Task: estimate the ωB97M-V//ωB97X-D3(BJ) result for the reactant complex of the gas-phase oxidative addition Rh(EtCp)(CO) + PH3 → RhH(EtCp)(PH2)(CO) (singlet) (remark: not checked against measurements).
Answer: enthalpy relative to the separated reactants at 298 K -184.8 kJ mol⁻¹

Q: What does ωB97M-V//ωB97X-D3(BJ) give for the reactant complex of the gas-phase insertion Ni(tmeda)Cl2 + SiCl2 → Ni(SiCl3)(tmeda)Cl (triplet; tmeda: tetramethylethylenediamine) (remark: not checked against measurements)?
A: The enthalpy relative to the separated reactants at 298 K is -90.7 kJ mol⁻¹.

Task: estimate the PW6B95-D3(BJ)//ωB97X-D3(BJ) result for the gas-phase complex formed between HfCl4 and (CH3)2NNH2 before protolysis releases HCl and leaves Hf(CH3N(CH3)NH)Cl3 (calculated as a singlet) (remark: not checked against measurements).
Answer: enthalpy relative to the separated reactants at 298 K -105.6 kJ mol⁻¹

Q: What does PW6B95-D3(BJ)//ωB97X-D3(BJ) give for the reactant complex of the gas-phase abstraction Co(acac)2 + O → Co(CH3C(O)CHC(CH2)O)(acac) + OH (sextet; acac: acetylacetonate) (remark: not checked against measurements)?
A: The enthalpy relative to the separated reactants at 298 K is -100.4 kJ mol⁻¹.